| Compound | System | Functional | Remark | Result |
|---|---|---|---|---|
| gas-phase reaction AlBr3 + H2S → AlBr2(SH) + HBr | - | transition-state theory on r2SCAN-D4//ωB97M-V | not checked against measurements; the saddle lies below the separated products; the barrier from the reactants' complex may be much higher | log10 of the pseudo-first-order rate constant in s⁻¹ at 100 Pa of co-reactant and 200 °C 2.6; log10 of the pseudo-first-order rate constant in s⁻¹ at 100 Pa of co-reactant and 300 °C 2.6; log10 of the pseudo-first-order rate constant in s⁻¹ at 100 Pa of co-reactant and 400 °C 2.7 |
| rutile titanium(IV) oxide | iron replacing titanium, charge 0, spin 2, about D2h symmetry, nucleus: Fe with 6 O at 1.87 to 2.06 Å, part of the defect and with the most spin | PBEsol on HSE06 geometries | - | local spin population from Voronoi analysis 3.097 electrons |